Simulation summary

Task: estimate the r²SCAN+rVV10 result for the etch step (*Ge)2(*GeH)GeH + NF2(g) → (*Ge)2(*GeH)Ge• + NHF2(g) (NF2• taking H) on hydrogen-passivated Ge(100)-2×1 surface with one hydrogen atom on each dimer atom (simulation cell of 1.28 nm²).
Answer: difference in outward supercell dipole between the transition state and the starting surface (TS minus surface) -0.14 e Å, partial atomic charge (Hirshfeld) of the reacting Ge in the transition structure 0.04 e, partial atomic charge (Hirshfeld) of the reacting H in the transition structure -0.03 e, partial atomic charge (Hirshfeld) of the reacting N in the transition structure 0.10 e and outward dipole difference per cell, μ<sub>final</sub> − μ<sub>initial</sub>, between the surfaces after and before the step, with any gaseous product desorbed -0.02 e Å